First-principles data

Ni4CuAl5 (1 0 1) surface (P4/mmm, #123), 8.5 Å thick film
functional: BEEF-vdW
density of states within about 0.2 eV of the Fermi level: 0.473 states/eV per atom

RuRh3 (0001) surface (P63/mmc, #194), 6.5 Å thick film
functional: HISS
remark: doubtful
density of states within about 0.2 eV of the Fermi level: 0.913 states/eV per atom

Fe2Pt4Pd3 (C2/m)
functional: DFT (PBEsol)
density of states within about 0.2 eV of the Fermi level: 0.939 states/eV per atom
spin polarisation near the Fermi level: -23.04 %
largest spin moment on one atom: 3.223 μB

Mg3ZnIn2 (P4/mmm), (110) surface, 8.9 Å film
functional: mTASK
density of states within about 0.2 eV of the Fermi level: 0.309 states/eV per atom

Mg3Au2Zn (1 0 1) surface (P4/mmm, #123), 9.4 Å thick film
functional: DFT (r2SCAN)
density of states within about 0.2 eV of the Fermi level: 0.372 states/eV per atom

Ca5ZnIn4 (P4/mmm), (110) surface, 10.7 Å film
functional: BEEF-vdW
remark: doubtful: the cells may differ in a second way, such as a distortion that only some of them made, so their differences needn't come from the stated change
density of states within about 0.2 eV of the Fermi level: 0.590 states/eV per atom

Ti2NbB4 (Immm)
functional: DFT (r2SCAN)
density of states within about 0.2 eV of the Fermi level: 0.285 states/eV per atom

CaMg2Cu2, (010) film, ~9 Å thick, indexed on the ordered crystal's axes, outermost Mg replaced by Cd
functional: DFT (LDA)
remark: doubtful
density of states within about 0.2 eV of the Fermi level: 0.465 states/eV per atom

BaZnInGa2 (Imm2)
functional: r2SCAN+SOC
density of states within about 0.2 eV of the Fermi level: 0.347 states/eV per atom

TaPd (1 0 1) surface (P4/mmm, #123), 11.5 Å thick film
functional: WC
density of states within about 0.2 eV of the Fermi level: 0.992 states/eV per atom

Fe10Si, (100) film, thickness ~10 Å, Co replacing the outermost Fe atoms
functional: optPBE-vdW
density of states within about 0.2 eV of the Fermi level: 0.947 states/eV per atom
spin polarisation near the Fermi level: -17.09 %
largest spin moment on one atom: 2.705 μB

YCo4Sn6 (0 0 1) surface (I-42m, #121), 13.9 Å thick film
functional: hybrid DFT (HSE06)
density of states within about 0.2 eV of the Fermi level: 0.414 states/eV per atom